DFT results

At the DFT-HSE06 level, Ca2La4Sn2ON (#139) shows a C33 of 107.6 GPa, a C44 of 50.72 GPa, a Poisson's ratio ν_H in the Hill approximation of 0.243, a longitudinal acoustic velocity (polycrystalline average) of 4.621 km/s, an isotropic aggregate V_S of 2.694 km/s and a Θ_D (elastic) of 303.5 K.
According to DFT-PBEsol, NaAuBaTeSe (#3) (-2.4% uniaxial deformation along [010]) has an average volume per atom of 32 Å³ per atom.
According to MACE-MPA-0 (machine-learned potential), Bi3GaO (#221) has an average volume per atom of 26 Å³ per atom.
According to r2SCAN+D3(BJ), Br3F (Cmc21) (at 4 GPa) has an average volume per atom of 23 Å³ per atom.